| crystal | space group | functional | remark | result |
|---|---|---|---|---|
| Cr₃W₄CN₆ | P3m1, #156 | SOGGA | doubtful: it includes the strain energy of another functional's geometry | formation energy -0.45 eV per atom |
| In₃Te₂ | C2/m, #12 | mBEEF | - | calculated band gap 0.00 eV |